Simulation summary

Compound, Symmetry, Case, Method, Surface energy γ [J/m²]
Ca2InPN4, Pmn21, (210) surface, r2SCAN, 0.92
trigonal CaSb4Te7, "P-3m1, trigonal", (10-13) surface plane, r2SCAN+rVV10, 0.43